formula	case	functional	remark	relative contribution of the soft mode to the lattice dielectric constant along a	soft-mode share of the b-axis lattice permittivity
perovskite BaTiO$_{3}$ supercell of 8 formula units with 1 Ba vacancy and 1 O vacancy	lowest-energy config. found, stress = 0, SG Cm, pseudocubic a ≤ b ≤ c	r2SCAN+rVV10	this method missed its lab check; the cell is polar, so this may be a frozen ferroelectric's response	0.16	0.16